Simulation summary

formula	space group	system	method	remark	result
Sr5Ge2N6	#15	Sm substituting for Sr (SmSr), site 8f at 0.16 0.41 0.72	r²SCAN with HSE06 band edges	4f levels left out	transition level above valence band (+1/0) 2.50 eV; transition level below conduction band (+1/0) 0.01 eV
Sr3Al3Ge2SbO14	#150	electron trapped by its own lattice distortion	r²SCAN	-	trapping energy 0.36 eV; level below conduction band 2.02 eV; distortion energy 1.66 eV; hopping barrier 0.36 eV
Ca2SnO4	Pbam	Ca vacancy, in the growth that favours it most	r²SCAN with HSE06 band edges	further charges may be stable	formation energy with Fermi level at valence band top (charge +4) 3.36 eV; formation energy with Fermi level at valence band top (charge +2) 2.62 eV; formation energy with Fermi level at valence band top (charge +1) 3.46 eV; formation energy with Fermi level at valence band top (charge 0) 4.68 eV; formation energy with Fermi level at valence band top (charge -1) 5.10 eV; formation energy with Fermi level at valence band top (charge -2) 6.74 eV
2H-SnS2	P-3m1	Sn on S's site	r²SCAN+rVV10 with HSE06 band edges	further charges may be stable	transition level above valence band (+4/+2) 1.47 eV; transition level below conduction band (+4/+2) 0.85 eV; transition level above valence band (+2/0) 1.76 eV; transition level below conduction band (+2/0) 0.56 eV; transition level above valence band (0/-1) 2.27 eV; transition level below conduction band (0/-1) 0.05 eV
Al2GeO5	#63	(100)-oriented surface, Al2GeO5 termination above Al2GeO5	r²SCAN	-	filled surface states above valence top 0.16 eV; empty surface states below conduction bottom 0.49 eV; tensile surface stress averaged over directions 3.2 N/m
Y4InS2	#63	(130)-oriented surface, In termination above Y	r²SCAN+rVV10	-	surface energy 1.01 J/m2
GaP	-	Cu_i diffusion, q=+1	r²SCAN	-	migration barrier (in all three dimensions) 0.48 eV
FeSi64	#215	(110)-oriented surface, 16 Si termination above 16 Si and FeSi16	r²SCAN	-	work function 4.87 eV
monoclinic TaTe2	#12	(40-1)-oriented surface, Te termination above Te, TaTe and Ta	r²SCAN+rVV10	-	outer atoms move out from slab middle (Te) -0.38 Å
CaTa2O(P4O13)(P2O7)	#12	F substituting for O (FO), site 4i at 0.28 0 0.46	r²SCAN with HSE06 band edges	further charges may be stable; Its formation energy is below zero at every Fermi level, so either the crystal takes up this defect in bulk, or a competing phase that would limit it isn't listed	emission width at 300 K (hole capture at charge 0) 0.83 eV
CaLaMgZn	#99	(101)-oriented surface, Mg termination above La and, on the other side, Ca termination above Zn	r²SCAN	-	mean surface energy 0.88 J/m²; mean tensile surface stress averaged over directions 0.5 N/m
Mn2CoSn3	#65	(001)-oriented surface, a half layer of Sn termination above Mn2CoSn	r²SCAN	-	tensile surface stress averaged over directions 1.9 N/m
C54 TiGe2	Fddd	dilute Ca solute	r²SCAN	it replaces Ti; with a chemical potential of -1.33 eV for the replaced atom	heat of solution from its element 0.70 eV
ordered CdSiAs0.5P1.5	#5	As monovacancy (VAs), in the growth that favours it most	r²SCAN with HSE06 band edges	-	formation energy with Fermi level in mid gap 2.34 eV
NiSn(SO4)2	#12	(100)-oriented surface, a half layer of O termination above O	r²SCAN+U	-	moment within spheres of topmost atoms (Ni) 1.70 μB
Sb4Te3	#166	(10-11)-oriented surface, Te termination above Sb	r²SCAN+rVV10	-	tensile surface stress averaged over directions 0.7 N/m